Ru₂CuAl₃, (010) film, around 12 Å thick, {110} surface in the parent cubic setting, substitutional Ir on the outermost Ru sites | rMS-RPBEl | work function: 4.57 eV
NbRu₂Fe(110) slab [No. 123], film 4.4 angstroms in thickness | GGA-PBEsol | work function: 4.62 eV
BaSnBi₂(110) slab [No. 63], film 9.0 angstroms in thickness | vdW-DF3-opt2 | work function: 3.04 eV
SrNi₄P₂, (001) film, thickness: approx. 9 Å, indexing: ordered cell, substitution: Ba for outermost Sr | N12 | work function: 2.81 eV
Zr₅Ru(100) slab [No. 12], film 20.5 angstroms in thickness | r²SCAN | work function: 3.41 eV
VNi3 [P63/mmc], (10-10) surface, 8.5 Å film | r2SCAN+rVV10 | work function: 4.91 eV
V₇Cr(100) slab [No. 139], film 6.2 angstroms in thickness | vdW-DF-C09 | work function: 4.52 eV
MoCr₄(100) slab [No. 87], film 6.5 angstroms in thickness | GGA-PBEsol | work function: 4.52 eV
TaMoNiAl(110) slab [No. 216], film 8.7 angstroms in thickness | vdW-DF3-opt2 | work function: 4.64 eV
Ru₂PtCuAl₂(010) slab [No. 65], film 12.6 angstroms in thickness | BLYP | work function: 4.28 eV
Pt₂Au, (0001) film, around 14 Å thick, {111} surface in the parent cubic setting, substitutional Ir on the outermost Pt sites | r²SCAN | work function: 5.98 eV
Au₃Ag₂Zn₂(001) slab [No. 12], film 12.6 angstroms in thickness | optB88-vdW | work function: 4.77 eV
La3W2N6 [I4/mmm], (101) surface, 11.7 Å film | rev-vdW-DF2 | work function: 3.13 eV
CrTaC₂(110) slab [No. 123], film 10.8 angstroms in thickness | r2SCAN+SOC (remark: doubtful) | work function: 4.08 eV
Ti2MoPd [Fm-3m], (110) surface, 6.6 Å film | HSE | work function: 4.49 eV
HfPdGa₂(100) slab [No. 62], film 13.0 angstroms in thickness | rev-vdW-DF2 | work function: 4.49 eV
MgAgZn₂(100) slab [No. 119], film 6.1 angstroms in thickness | r²SCAN (remark: doubtful: the cell's symmetry or starting geometry may have kept it from a lower structure) | work function: 4.04 eV
Ba₂AgIn₂(010) slab [No. 12], film 5.2 angstroms in thickness | r²SCAN | work function: 2.43 eV
Sn₂Te₃ [No. 62], sheet, 2L | r2SCAN+rVV10 | work function: 4.98 eV
Hf₃RuZn₂, (110) film, around 9 Å in thickness | r²SCAN | work function: 4.36 eV
TaW3Mo4 [Immm], (100) surface, 7.9 Å film | r²SCAN | work function: 4.15 eV
MgLaCu₂Ga₂(101̄0) slab [No. 164], film 11.0 angstroms in thickness | r2SCAN+SOC | work function: 4.27 eV
Cu₈Sn(100) slab [No. 139], film 7.8 angstroms in thickness | HSE | work function: 4.42 eV
Ni₂SnTe₂ [No. 194], sheet, 2L | HSE06+D3(BJ) | work function: 5.16 eV